[rev-vdW-DF2] α-cristobalite SiO2(101) with 4.9 single silanols per nm², band of the antisymmetric C-H stretch of CH2 bonded to two C (2 modes per cell) at the reacting site after the step O-H* + Ir(MeCp)(chd) → O-Ir(chd)* + MeCpH (chd = 1,3-cyclohexadiene), 1.6 nm² cell (remark: the product may have lower forms): d_avg of the bonds involved in the stretching mode = 1.102 angstrom